Computed values

Within PBEsol, a bismuth-on-selenium substitution in MgSe in P42/mnm (sublattice concentration 1/16) is found to have a net μ_spin per cell of 1 μB and a maximum site-projected spin moment of 0.315 μB. A neutral indium vacancy defect in Sc3In2AlN6 in P2/m (24 atoms per supercell) was studied in LDA (remark: doubtful), where its net μ_spin per cell equals 0.008 μB and its maximum site-projected spin moment equals 0.003 μB. A neutral phosphorus vacancy defect (site 1 of 3) in Ga8P3As5 in Cm (32 atoms per supercell) was studied in r2SCAN (remark: doubtful), where its net μ_spin per cell equals 0.333 μB and its maximum site-projected spin moment equals 0.054 μB. A neutral barium vacancy defect in BaMg2S3 in Immm (30 atoms per supercell) was studied in B3LYP (remark: doubtful), where its net μ_spin per cell equals 2 μB. A neutral copper vacancy defect in Cu2TeBr6 in R-3 (36 atoms per supercell) was studied in r2SCAN+D4, where its net μ_spin per cell equals 1 μB and its maximum site-projected spin moment equals 0.207 μB. A neutral W vacancy (site 3 of 3) in VW3Se8 in Pmm2 (24-atom cell) was studied in rev-vdW-DF2 (remark: doubtful), where its net μ_spin per cell equals 0.081 μB. A neutral N vacancy (next to 4 Ga) in Ga2Al3N5 in I-4m2 (50-atom cell) was studied in TASK, where its net μ_spin per cell equals 0.995 μB and its maximum site-projected spin moment equals 0.106 μB. Within PBEsol+SOC, an osmium-on-iron substitution in K3NaFe2O8 in P-3m1 (sublattice concentration 1/4) (remark: doubtful: the moment doesn't fit the electron count, so bands are partly filled on this k-mesh) is found to have a net μ_spin per cell of 7.475 μB, a maximum site-projected spin moment of 1.230 μB and a largest absolute orbital contribution to an atom's magnetic moment of 0.173 μB.